DFT results

compound & symmetry & case & theory & result \\
\hline
TiAuNiAl & F-43m & - & HSE06 hybrid DFT & computed band-gap energy 0.00 eV \\
half-Heusler MgCuSb & - & - & GGA-PBEsol & formation energy per atom -0.29 eV atom⁻¹ \\
Cd3ZnS3Se & P3m1 & - & PET-OMAD-S+D3(BJ) (machine-learned potential) & mean atomic volume 23.4 Å³ per atom \\
Be2Mg2Se3Te & R3m, no. 160 & -2% axial strain in the [1-100] direction & GGA-PBEsol & mean atomic volume 22.5 Å³ per atom \\